First-principles data

- AlGa₅N₃As₃ (P3m1, no. 156): PET-MAD-S 1.6 (machine-learned potential) volume per atom 16 Å³/atom
- MgHfPtZn (P42/mmc): HSE06 (remark: doubtful: it includes the strain energy of another functional's geometry) relative energy vs. F4̄3m ordering 37.09 meV/atom